Simulation summary

Formula  Symmetry  System  Method  Remark  Result
a-GaZnO (Ga:Zn = 1:2)  -  random O atom, defectless  r2SCAN with half a core hole  such values missed their lab check; a learned potential made the glass  average O K-edge XAS onset for the 11 atoms with 1 Ga and 2 Zn nearest neighbors (σ_abs = 0.25 Mb, 1 eV broadening, calibrated against the measured peak of ZnO) 532.20 eV; average O K-edge XAS onset for the 18 atoms with 1 Ga and 3 Zn nearest neighbors (σ_abs = 0.25 Mb, 1 eV broadening, calibrated against the measured peak of ZnO) 532.51 eV; O K-edge XAS onset energy averaged over the 6 sites coordinated by 4 Zn (at a cross section of 0.25 Mb, broadened by 1 eV, aligned to the experimental ZnO peak) 532.02 eV; centroid of the O K-edge X-ray absorption spectrum between 528 and 548 eV, broadened by 1 eV, aligned to the experimental peak of ZnO and averaged over 56 sites 539.03 eV; O K-edge XANES centroid energy (min. of 56 sites, range 528–548 eV, broadening 1 eV, calibrated to the expt. ZnO peak) 538.59 eV; O K-edge absorption centroid (528–548 eV, 1 eV broadening, calibrated to the measured ZnO peak, maximum over 56 sites) 539.52 eV
AlTi₂C  P6₃/mmc, no. 194  Clᵢ migration, 2D migration within the (001) plane, highest saddle point, Cl with 3 Al + 3 Ti + 1 C neighbours, host Al relaxed off-site  r²SCAN  -  QTAIM atomic charge q(Cl) -1.26 e; Bader atomic volume of chlorine 20.0 Å^3
a-In–Ga–Zn–O with cation ratio In:Ga:Zn = 10:1:1  -  In atom (bonded to 5 O; 3.63 Å from the defect) at an O vacancy holding one H (charge -1; as H on metal; the missing O was bonded to 4 In; nearest metals In at 2.0 Å, In at 2.0 Å, In at 2.5 Å, In at 2.5 Å and Zn at 3.4 Å)  LAK on r2SCAN geometries  such values missed their lab check, which had only other elements; a learned potential made the glass; it may ionize in a larger cell; metals trap two of the electrons, and in HSE06 such forms are almost never as stable as charge +1  ¹¹⁵In quadrupolar coupling constant C_Q 101 MHz
bare InAs(110)  -  recoil ejection of In from the surface, kick along the outward normal to the In atom, which has 3 In-As bonds to the surface and lies 0.72 Å below the highest atom, 1.57 nm² cell at 0 K, one trajectory after a recoil of 6.49 eV  r2SCAN molecular dynamics  -  E⊥(In) at t = 139.29 fs 2.40 eV; E⊥(In) at t = 162.51 fs 2.01 eV; E⊥(In) at t = 193.27 fs 1.60 eV; E⊥(In) at t = 227.64 fs 1.31 eV
the reaction Ru(dmbd)(CO)3* → Ru(dmbd)(CO)2* + CO* on Ru(0001) precovered with 7.5 NH per nm²  -  1.59 nm² cell, dmbd: 2,3-dimethylbutadiene  r2SCAN+rVV10//rev-vdW-DF2  the same calculation in rev-vdW-DF2 missed its lab check on clean surfaces' barriers; a ligand is bound by another atom than usual; the layer has a lower arrangement that the search missed  activation energy from the adsorbed reactant 0.17 eV
reaction Ni(iPr-amd)2* → Ni(iPr-amd)* + iPr-amd* on Al-terminated NiAl(100)  -  iPr-amd: N,N'-diisopropylacetamidinate  r2SCAN+rVV10//rev-vdW-DF2  the same calculation in rev-vdW-DF2 missed its lab check; an adsorbed state has a lower form, perhaps behind a barrier; the path may rise further; only an estimate, as no saddle converged  activation energy from the adsorbed reactant 0.32 eV
atomic O adsorbed on Rh(211) precovered with 5.6 O per nm²  -  1.78 nm² cell  rev-vdW-DF2  this method missed its lab check on clean surfaces; the layer rearranges into a higher form than its reference, and a lower one may exist; the clean surface's cell may differ in width  change in adsorbate binding energy from the clean surface (positive = weakened, negative = strengthened) 0.72 eV
monoclinic HfO₂  P2₁/c, no. 14  Ti at the Hf position neighboring a Li interstitial, μ_tot(q = +1) = 0 μB, μ_tot(q = 0) = 1 μB  HSE  the host also self-traps holes; such values missed their lab check  emission bandwidth at 0 K for hole capture by a center of charge 0 0.50 eV
transition state of the gas-phase protolysis Ti(N(CH3)2)3Cp + N2H4 → Ti(N(CH3)2)2(NH2NH)Cp + HN(CH3)2  -  along the singlet reaction coordinate  ωB97X-D3(BJ)  -  abs(ν_imag) 1173 cm^-1; Hirshfeld charge of the first reactant fragment 0.00 e
outward H migration at ferromagnetic Co(0001)  -  10.5 at./nm² of adsorbed H (5 per simulation cell), weakest-bound atom migrating from the deeper (2.15–4.3 Å) to the shallower (≤ 2.15 Å) subsurface region, most stable site in each, others as surface spectators  BEEF-vdW on rescaled rev-vdW-DF2 geometries  not checked against measurements  overall energy barrier without zero-point correction 0.61 eV
AlCo  Pm3̄m, no. 221  tensile axis ∥ [110], all other σij = 0  r²SCAN  run without spin, though a magnetic state lies lower at the highest stress; past the first instability in r2SCAN  transverse strain ε⊥ orthogonal to [001] and the load under an applied tensile strain of 27.5% -1.9 %; transverse strain ε⊥ orthogonal to [001] and the load under an applied tensile strain of 30% -2.1 %
amorphous In-Ga oxide (In:Ga = 1:1)  -  In atom (with a share of the trapped electrons; neighbours O at 2.06, 2.15 and 2.15 Å; nearest metal Ga at 2.57 Å; 1.32 Å from the defect) at an O vacancy (charge 0; the missing O was bonded to 1 In and 2 Ga; nearest metals In at 1.3 Å, Ga at 1.6 Å, In at 3.5 Å, Ga at 3.5 Å and Ga at 3.5 Å)  HSE06 on r2SCAN geometries  such values missed their lab check, which had only other elements; a learned potential made the glass; includes a lasting rearrangement of the glass  ¹¹⁵In quadrupolar coupling constant C_Q -339 MHz; η (EFG) 0.77
hexagonal La₂O₃  -  F at the O position neighboring an O vacancy, spin-3/2 complex with charge -2 and roughly Cs symmetry, on one O site with 6 bonds to La averaging 2.73 Å and another with 4 averaging 2.39 Å  HSE  the ground state is unsure  total spin population on the F atoms 0.08 electrons; total spin population on the La atoms 1.89 electrons; total spin population on the O atoms 1.03 electrons
crystalline Ga(iPr-guan)3  -  molecular solid, P1̄, 2 f.u. per primitive cell, assumed isostructural with the indium analogue  r2SCAN-D4//rev-vdW-DF2  the same calculation in rev-vdW-DF2 missed its lab check on differences between like compounds  enthalpy of sublimation at 298 K 128.5 kJ mol⁻¹
wurtzite GaN  -  Cd at the Ga position neighboring Cd at the Ga position, μ_tot(q = -1) = 1 μB, μ_tot(q = -2) = 0 μB  DD-r2SCAN  the pair isn't bound at some charges; such barriers missed their lab check, and real ones can be far lower  classical e⁻ capture barrier (CCD curve crossing, q_initial = -1) 1.17 eV; Marcus-theory energy barrier to electron capture, initial charge -1 1.63 eV; ΔEb for h⁺ capture (Marcus), initial charge state -2 0.78 eV
bare Ta(110) surface  -  ordered monolayer of the thiol C7H8S (R-SH → RS* + ½ H2, R = benzyl), surface density 3.72 molecules per nm², 2 in each cell  rev-vdW-DF2  not checked against measurements  substrate work function before coating 5.00 eV